ordered W0.5Mo0.5N (space group R3) by r2SCAN -> average DOS within approximately ±0.4 eV of the Fermi level 0.443 states/eV per atom